DFT results

Zn4Pb3Se3Te4 [R3m] / DFT (PBEsol) / E_form -0.32 eV atom⁻¹
ullmannite-type IrBiSe, under uniaxial strain of -0.8% in the [111] direction / SevenNet-l3i5 (machine-learned potential) / average volume per atom 21.7 Å³/atom
Cd2Mg4S5Se [P3m1] / MS0 / directionally averaged hole effective mass (harmonic mean) 0.498 m_0
WCu12 [#204] / DFT (PBEsol) / E_form 0.29 eV atom⁻¹